Calculated properties

Q: What does DFT-HSE06 give for the (11-20) surface of NaRhSe2 in R-3m (9.4 Å film)?
A: The conduction band minimum below the vacuum level is 4.21 eV.

When undoped ZrSiO4 (amorphous) is measured, the band gap is 6.0 eV.
Task: estimate the sX-LDA result for the point defect Ti(Zr) in reidite (ZrSiO4) in I41/a (on 1 of 4 sublattice sites).
Answer: calculated largest Eg near the Fermi energy 4.116 eV and calculated highest occupied to lowest unoccupied eigenvalue gap 4.116 eV

Task: estimate the DFT-PBEsol result for AgRuLa2C in P4/mmm.
Answer: N(E) within ~0.4 eV of EF 0.537 states/eV per atom

Q: What does DFT-HSE06 give for Sc3GaAl2P6 in C222?
A: The electron effective mass is 0.58 m₀.

Q: What does PET-OMat-S (machine-learned potential) give for the neutral point defect V(Y) in Y2CS in R-3m (28 atoms per supercell, pure elements as reference)?
A: The energy of formation is 6.57 eV.

Task: estimate the DFT-r2SCAN result for the In2Ni6C (111) surface in Fm-3m (13.0 Å thick).
Answer: vacuum work function 4.81 eV

Task: estimate the HLE16 result for the (001) surface of Ba7Sb4O in C2/m (9.7 Å film).
Answer: ionization potential 3.18 eV

Task: estimate the WC result for AlGa3PAs3 in Pc (remark: doubtful: the k-points may have missed a band edge, or a crossing of bands).
Answer: calculated highest occupied to lowest unoccupied eigenvalue gap 0.035 eV

Task: estimate the r2SCAN+D3(BJ) result for the point defect In(Sr) in cubic double perovskite NbAlSr2O6 (on 1 of 8 sublattice sites).
Answer: cell spin magnetic moment 1 Bohr magnetons and max. atomic spin moment ms 0.470 Bohr magnetons

Task: estimate the optB88-vdW result for the (100) surface of Ca3PdZn8 in C2/m (8.7 Å film).
Answer: calculated bandgap 0.00 eV

Q: What does DFT-HSE06 give for the point defect Co(Cu) in L10 CuAu (on 1 of 16 sublattice sites) (remark: doubtful)?
A: The ΔE_sub is 0.16 eV.

Q: What does DFT (LDA) give for a neutral O vacancy in BaH4O2Br2 in C2/c (36-atom cell, from the pure elements) (remark: doubtful: it includes the strain energy of another functional's geometry)?
A: The energy of formation is 4.31 eV.

Task: estimate the DFT-r2SCAN result for Ag4Al3 in R-3m.
Answer: calculated bandgap 0.00 eV

Q: What does mBEEF give for Bi substituting for Sb (site 2 of 2) in B5P2AsSb2 in R3m (1 in 6) (remark: doubtful: it includes the strain energy of another functional's geometry)?
A: The ΔE_sub is 1.34 eV.

Q: What does DFT-PBEsol give for YRh2B2C in Fmmm?
A: The bulk elastic modulus is 219 GPa.

Task: estimate the DFT-PBEsol result for the (100) surface of Co3Ag2Al in C2/m (4.1 Å film).
Answer: vacuum work function 4.30 eV

Q: What does DFT-PBEsol give for Pt4Ni in C2/m?
A: The volume per atom is 14.3 Å³/atom.

Task: estimate the DFT-PBEsol result for the Mo2BaF8 (010) surface in Immm (4.2 Å thick) (remark: not the ground state).
Answer: calculated bandgap 1.00 eV

Task: estimate the HSE12s result for the FeScSi (100) surface in P4/nmm (9.7 Å thick) (remark: doubtful: it includes the strain energy of another functional's geometry).
Answer: surface energy γ 0.33 J m-2

Q: What does TASK give for the point defect Cl(S) in TlHg2LiS4 in I-42m (on 1 of 16 sublattice sites)?
A: The calculated largest Eg near the Fermi energy is 1.019 eV and the calculated highest occupied to lowest unoccupied eigenvalue gap is 0.000 eV.

Task: estimate the DFT-PBEsol result for the point defect Al(Ni) in 2H-NiBaO3 (on 1 of 6 sublattice sites) (remark: doubtful: the moment doesn't fit the electron count, so bands are partly filled on this k-mesh).
Answer: calculated largest Eg near the Fermi energy 1.200 eV and calculated highest occupied to lowest unoccupied eigenvalue gap 0.000 eV

Task: estimate the DFT-HSE06 result for a neutral C interstitial in La6PtSe3S2 in P-1 (36-atom cell, from the pure elements) (remark: doubtful: it includes the strain energy of another functional's geometry).
Answer: energy of formation 2.12 eV

Task: estimate the r2SCAN+rVV10 result for the point defect Mn(Cr) in RhCr2 in Fd-3m (on 1 of 16 sublattice sites).
Answer: ΔE_sub 0.10 eV

Q: What does DFT-HSE06 give for the (10-10) surface of Zr6PdTe2 in P-62m (20.0 Å film)?
A: The vacuum work function is 3.74 eV.

Task: estimate the DFT-r2SCAN result for the point defect Y(La) in ZnPdLa in P31m (on 1 of 9 sublattice sites).
Answer: lattice constant a 7.453 angstrom, c-axis length 4.026 angstrom, average nearest-neighbor distance at the 11-coordinate dopant site 3.140 angstrom and ΔV_atom/V_atom -1.187 %

Task: estimate the optB86b-vdW result for NiCoHf2Si4 in Pm.
Answer: calculated bandgap 0.00 eV

Task: estimate the r2SCAN50 result for P substituting for S (next to 2 Mg and 2 Zn) in MgZn5S3Se3 in Cm (11.1% P).
Answer: cell spin magnetic moment 1 Bohr magnetons and max. atomic spin moment ms 0.318 Bohr magnetons

Task: estimate the DFT-HSE06 result for the ordered Cd0.5Hg0.5S (11-20) surface in P3m1 (4.1 Å thick).
Answer: ionization potential 6.37 eV

Q: What does DFT-r2SCAN give for the Rb3HCl2 (11-20) surface in P-3m1 (9.0 Å thick)?
A: The conduction band minimum below the vacuum level is 0.61 eV.

Q: What does DFT-PBEsol give for the LaCaO4 (010) surface in Cm (8.0 Å thick)?
A: The N(E) within ~0.2 eV of EF is 1.012 states/eV per atom.

Task: estimate the DFT-HSE06 result for FeV3Ti2 in R-3m.
Answer: N(E) within ~0.4 eV of EF 0.570 states/eV per atom

Task: estimate the r2SCAN+SOC result for the neutral point defect V(Zr) (6-fold site) in AuZr4N3 in P63/mmc (supercell size: 48 atoms).
Answer: N(E) within ~0.4 eV of EF 0.399 states/eV per atom